crystal; space group; system; theory; remark; result
amorphous In-Ga-Zn oxide (In:Ga:Zn = 5:1:3); -; "Zn atom (bonded to 4 O; 3.64 Å from the defect) at interstitial H (charge -1; as H on metal; nearest metals Zn at 1.7 Å, In at 2.0 Å, In at 3.0 Å, Zn at 3.1 Å and In at 3.5 Å)"; r2SCAN meta-GGA; "such values missed their lab check; a learned potential made the glass; usually not the lowest form at this charge"; "⁶⁷Zn C_Q 27.7 MHz; ηQ 0.60"
cyclic C(CH(CH2)(CH3))CHCC(CH3)(O)CHCH adsorbed on Ru(10-15); -; -; RPBE//rev-vdW-DF2; the same calculation in rev-vdW-DF2 missed its lab check; formation energy (gas-phase references: CH4, H2O, H2) 11.50 eV
β-Si3N4(0001) with 6.0 NH2 and 6.0 NH per nm²; -; "band of the symmetric N-C stretch of CH3 bonded to N (mixed with the rock of CH3 bonded to N; 2 modes per cell) at the reacting site after the step N-H* + HfCp(NMe2)3 → N-Hf(C5H5)(NMe2)2* + HNMe2, 1.5 nm² cell"; GGA-PBEsol; "not checked against measurements; the product may have lower forms; rough, from few k-points"; total in-plane IR intensity per cell (both components added) 310 km/mol
hydrogen interstitial in low-density a-InGaZnO4 with a density of 5.24 g cm⁻³; -; -; HSE06 (relaxed in HSE06); "a learned potential made the glass; probably too shallow; leaves out levels buried in the valence band"; scatter (standard deviation) over sites of the occupied Kohn-Sham level of H, q = -1 0.22 eV
the bcc Mo(001) / 4 atomic planes of rock-salt TiN(001) / bcc Mo(001) junction; -; listed from the bottom up, strained by up to 2.6%, close-packed rows parallel; r2SCAN meta-GGA; an idealized interface; "interlayer distance from the underlying Mo to the TiN 2.00 Å; d_min(Mo-N) between the bottom Mo and the TiN 2.05 Å; d_min(Mo-Ti) between the bottom Mo and the TiN 2.92 Å"
amorphous mixed oxide of indium, gallium and zinc in the atomic proportions 10:1:1; -; O atom (bonded to 3 In and 1 Zn at 2.06 to 2.22 Å), pristine, quenched model 4; r2SCAN meta-GGA; "such values missed their lab check; a learned potential made the glass"; "¹⁷O quadrupole coupling constant (C_Q) -2.27 MHz; ηQ 0.59"
gas-phase reaction In(OEt)3 + NH3 → In(NH2)(OEt)2 + EtOH; -; -; ωB97M(2)//PBE0-D3(BJ); not checked against measurements; ΔH(298 K) of reaction 18.7 kJ/mol
adsorbed AlClF2 on Al-terminated Al3Ti(110); -; -; optB88-vdW//rev-vdW-DF2; the same calculation in rev-vdW-DF2 missed its lab check on binding energies; "adsorption free energy in the harmonic approximation at 200 °C and 10 Pa -0.90 eV; adsorption free energy in the harmonic approximation at 300 °C and 10 Pa -0.64 eV; adsorption free energy in the harmonic approximation at 400 °C and 10 Pa -0.38 eV"
rutile-structured TiO2; -; (110) film strained 25% of the way to the lattice of MoO2, space group Imma; r2SCAN+rVV10; not checked against measurements; "oxygen character of the valence-band-edge states 0.95; titanium character of the valence-band-edge states 0.05; Ti character of the CBM 0.96"
AlHF2(ads) → AlF2(ads) + H(ads) on NiAl(110) with mixed Al/Ni termination; -; -; rev-vdW-DF2; this method puts whole depositions too far uphill; reaction energy at infinite separation of the adsorbed species -0.12 eV
gas-phase ion-pair dissociation e⁻ + BBrI2 → BI2⁺ + Br⁻ + e⁻; -; -; B2GP-PLYP-D3(BJ)//ωB97X-D3(BJ); not checked against measurements; thermodynamic energy threshold E_thr at 0 K 7.62 eV
CSi; P6_3mc, No. 186; nitrogen occupying the silicon site at a triple Shockley fault with (5,3) stacking on the (0001) plane, 4H polytype, Zhdanov notation read towards the Si face, charge state +1; HSE06 on r2SCAN geometries (VASP); "not checked against measurements; uncertain by about 0.01 eV from the potential step across the fault"; "energy change on moving the guest from a bulk cubic site on its lower-energy side of the polar fault to the site nearest the fault plane (negative if bound) 0.193 eV; energy change on moving the guest from a bulk cubic site on its lower-energy side of the polar fault to the lowest-energy site near the fault (negative if bound) 0.115 eV"
amorphous In-Zn-O with In:Zn = 1:1; -; In atom (bonded to 6 O at 2.11 to 2.28 Å), pristine, quenched model 3; r2SCAN meta-GGA; "such values missed their lab check, which had only other elements; a learned potential made the glass"; "QCC C_Q for In-115 155 MHz; ηQ 0.73"
gas-phase dissociative ionization e⁻ + AuCl(CNMe) → AuCl + CNMe⁺ + 2 e⁻; -; CNMe: methyl isocyanide; r2SCAN-D4//ωB97X-D3(BJ); not checked against measurements; thermodynamic energy threshold E_thr at 0 K 14.21 eV
CH2CCH* → CHCCH* + H* on the Si-terminated CoSi2(111) surface; -; -; RPBE//rev-vdW-DF2; not checked against measurements; reaction energy at infinite separation of the adsorbed species 0.41 eV
MAX-phase CGaV2; -; -; PBEsol + Boltzmann transport; the same calculation in r2SCAN missed its lab check; "electrical resistivity due to phonon scattering at 373 K, current along a 19.9 uOhm cm; phonon-limited electrical resistivity along c at 373 K 43.2 uOhm cm; ρph,avg at 373 K (average over directions) 24.2 uOhm cm"
AuHf2; I4/mmm, No. 139; crystal structure from r2SCAN; r2SCAN+SOC + Boltzmann transport with a constant relaxation time; the same calculation in r2SCAN missed its lab check on Hall coefficients for a constant mean free path; "ordinary RH (B ∥ a, B → 0, 295 K) 8.72 ×10⁻¹⁰ m³/C; ordinary Hall resistivity per unit field ρH/B at 295 K for weak B along c (negative for electron-like conduction) 1.63 ×10⁻¹⁰ m³/C; ordinary ⟨RH⟩ (295 K, B → 0, orientation average) 6.36 ×10⁻¹⁰ m³/C"
product complex of the gas-phase protolysis Pt(CH3)2(cod) + HCOOH → Pt(HCOO)(CH3)(cod) + CH4; -; "singlet; cod: 1,5-cyclooctadiene"; ωB97X-D3(BJ); -; "H–C distance (bond formed in the reaction) 1.10 Å; MBO(H–C) for the bond formed during the reaction 0.97"
Co(0001) with a terrace Br coverage of 1.2 nm⁻²; -; etch step *CoBr + *Br → CoBr2(g) (the Co is an adatom, and takes Br from the terrace), cell area 0.84 nm²; rev-vdW-DF2//r2SCAN+rVV10; "not checked against measurements; a higher saddle may lie on the way; the saddle may be that of another motion"; "activation barrier 0.08 eV; transition-state energy relative to the adsorbed products 0.03 eV"
gas-phase reaction SiHMe(OEt)2 + HF → SiHF(OEt)2 + CH4; -; -; transition-state theory on CCSD(T)//PBE0-D3(BJ); "not checked against measurements; the barrier from the reactants' complex may be much higher"; "decadic logarithm of the rate per molecule (s⁻¹) at T = 200 °C with 100 Pa of the co-reactant -13.9; decadic logarithm of the rate per molecule (s⁻¹) at T = 300 °C with 100 Pa of the co-reactant -11.1; decadic logarithm of the rate per molecule (s⁻¹) at T = 400 °C with 100 Pa of the co-reactant -9.2"
amorphous Ga-Zn-O with Ga:Zn = 2:1; -; Zn atom (bonded to 5 O at 1.93 to 2.15 Å), pristine, quenched model 2; r2SCAN meta-GGA; "such values missed their lab check; a learned potential made the glass"; "⁶⁷Zn C_Q 26.1 MHz; ηQ 0.32"
atomic B on the Al-terminated θ-CuAl2(001) surface; -; 1.4 B/nm², most stable site; r2SCAN+rVV10 on rescaled rev-vdW-DF2 geometries; the same calculation in rev-vdW-DF2 missed its lab check on pure metals; binding energy of B to the surface with respect to gaseous BH3 minus 3/2 H2 (negative when exothermic) -0.10 eV
gaseous Nb(O)Me⁻; -; anion of: methyloxoniobium; ωB97M-V//ωB97X-D3(BJ); a ground state's spin is unsure; multiplicity of the electronic ground state 4
TiN(111), with a full layer of O in the places of the next N, after adsorbing 19.4 F per nm²; -; removal of one surface atom as TiF3(g), cell area 0.93 nm²; RPBE//r2SCAN+rVV10; "not checked against measurements; a rebuilt layer, which a real surface needn't reach; an upper bound"; removal energy at the easiest site found, with any ligands taken from the surface 2.19 eV